Simulation summary

With DFT-r2SCAN, we obtain for orthorhombic InScAl3Sb5 [Imm2, orthorhombic] a calculated VBM–CBM gap of 0.97 eV.
With DFT-PBEsol, we obtain for tetragonal LuPt2Si2 [I4/mmm, tetragonal] (on the lattice of LuCr2Si2) (remark: without LO-TO splitting) a highest optical phonon frequency at Γ of 577 cm⁻¹.
With DFT-r2SCAN, we obtain for tetragonal Sc4AuZn3 [P4/mmm, tetragonal] a ΔHf of -0.55 eV atom⁻¹.
Calculations on Fe2RuGa3 [P4/mmm] with DFT-HSE06 (remark: doubtful: it relaxed to a cell whose proportions differ from the given one's by over 8%) yield a magnetic moment of 0.96 μB per atom.
With DFT-HSE06, we obtain for hexagonal ordered CaSe0.5Te0.5 [P-6m2, hexagonal] a volume of 36.2 Å3/atom.
With WC, we obtain for cubic LiCu3TiTe4 [P-43m, cubic] a hole conductivity effective mass (directional harmonic mean) of 0.447 m0, an elastic constant C11 of 74.66 GPa and an elastic constant C12 of 42.66 GPa.
With DFT-r2SCAN, we obtain for In5Sn [Cmmm] (remark: without LO-TO splitting) a highest optical phonon frequency at Γ of 104 cm⁻¹.
With BEEF-vdW, we obtain for tetragonal Cs2MoOF5 [I4mm, tetragonal] a volume of 23.2 Å3/atom.
With MACE-MPA-0 (machine-learned potential), we obtain for monoclinic ordered Ga0.75Al0.25N [Cm, monoclinic] a volume of 12.2 Å3/atom.
Calculations on Cu2MgSiO4 [C2/m] with DFT-PBEsol yield a minimum optical phonon frequency ω_min at the Γ point (imaginary modes negative) of 115.4 cm⁻¹, an average ε∞ of 5.728 and a direction-averaged n(0) of 2.393.
With r2SCAN+D4, we obtain for monoclinic Rb2LaBiS4 [P2/m, monoclinic] an electron effective mass m* of 0.42 m0.
Calculations on tetragonal Cs2Ca2AsBi [P4mm, tetragonal] with PET-OMAD-S (machine-learned potential) yield a K0 of 18 GPa.